Calculated properties

beta-PdZn (P4/mmm, No. 123)
functional: r2SCAN
intensity reflection coefficient at 450 nm: 47 %
intensity reflection coefficient at 550 nm: 55 %
intensity reflection coefficient at 633 nm: 62 %
intensity reflection coefficient at 650 nm: 63 %